Computed values

[HSE06 hybrid DFT] Cd4BeS5 (I-4): lowest antisite pair formation energy = 0.44 eV
[r2SCAN meta-GGA] inverse spinel nickel gallate (#91), elements: metals: lowest antisite pair formation energy = 0.28 eV
[r2SCAN meta-GGA] Ge3Y5 (#193), elements: metals (remark: another defect is cheaper): lowest antisite pair formation energy = 5.07 eV
[DFT (PBEsol)] ScSiY (#139), elements: metals: lowest antisite pair formation energy = 0.75 eV
[r2SCAN+rVV10] PtTeTh (#129), elements: metals: lowest antisite pair formation energy = 1.93 eV
[r2SCAN meta-GGA] Al3B8Fe7 (#191), elements: metals: lowest antisite pair formation energy = 0.77 eV
[r2SCAN meta-GGA] Mg4Si4Sr3 (#139), elements: metals: lowest antisite pair formation energy = 2.24 eV
[r2SCAN+rVV10] AgCsSTe2Zr (#11), elements: metals (remark: another defect is cheaper): lowest antisite pair formation energy = 1.90 eV
[HSE06 hybrid DFT] lanthanum tungsten nitride (#29), elements: metals: lowest antisite pair formation energy = 6.39 eV
[r2SCAN+rVV10] Ca2IrSi (#160): lowest antisite pair formation energy = 1.36 eV
[r2SCAN meta-GGA] Cu2Si2Th (#139), elements: metals: lowest antisite pair formation energy = 1.53 eV
[r2SCAN meta-GGA] Ca7O2Sn3 (#65): lowest antisite pair formation energy = 1.93 eV
[r2SCAN meta-GGA] AsPdSc (#216), elements: metals (remark: another defect is cheaper): lowest antisite pair formation energy = 5.31 eV
[r2SCAN meta-GGA] Cu2S2Se2SiZn (#5): lowest antisite pair formation energy = 0.20 eV
[r2SCAN meta-GGA] AlAsCo4Mn2 (#141), elements: metals: lowest antisite pair formation energy = 0.25 eV
[r2SCAN meta-GGA] barium monosilicide (#19), elements: metals: lowest antisite pair formation energy = 2.78 eV
[r2SCAN meta-GGA] yttrium(III) telluride (#166), elements: metals (remark: another defect is cheaper): lowest antisite pair formation energy = 5.33 eV
[r2SCAN meta-GGA] Ba6Ge5N2 (#59): lowest antisite pair formation energy = 3.03 eV
[r2SCAN meta-GGA] TiSi (I41/amd), elements: metals: lowest antisite pair formation energy = 4.66 eV
[r2SCAN+rVV10] OsSSi (#14), elements: metals: lowest antisite pair formation energy = 5.13 eV
[r2SCAN meta-GGA] Ni2Pd (#227), elements: metals: lowest antisite pair formation energy = 0.64 eV
[r2SCAN meta-GGA] ScCo2As (Fm-3m), elements: metals: lowest antisite pair formation energy = 2.03 eV
[r2SCAN meta-GGA] CuSSb (#62): lowest antisite pair formation energy = 1.40 eV
[r2SCAN meta-GGA] Cu2SSe3SnZn (#1): lowest antisite pair formation energy = 0.19 eV
[HSE06 hybrid DFT] Ag2BGaSe4 (#82): lowest antisite pair formation energy = 0.50 eV
[r2SCAN+rVV10] Cs2GaSSe4Ta (#5), elements: metals: lowest antisite pair formation energy = 1.63 eV
[r2SCAN+rVV10] indium monotelluride (#166), elements: metals: lowest antisite pair formation energy = 3.00 eV
[r2SCAN meta-GGA] AcAl2 (#141) (remark: another defect is cheaper): lowest antisite pair formation energy = 3.62 eV
[r2SCAN meta-GGA] CsMgBi (P4/nmm), elements: metals: lowest antisite pair formation energy = 3.93 eV
[r2SCAN meta-GGA] NiPr2Sn6 (#65), elements: metals: lowest antisite pair formation energy = 2.19 eV
[r2SCAN meta-GGA] L12 Ni3Pt (#221), elements: metals: lowest antisite pair formation energy = 0.29 eV
[r2SCAN+rVV10] Os2P2Th (#154) (remark: another defect is cheaper): lowest antisite pair formation energy = 8.18 eV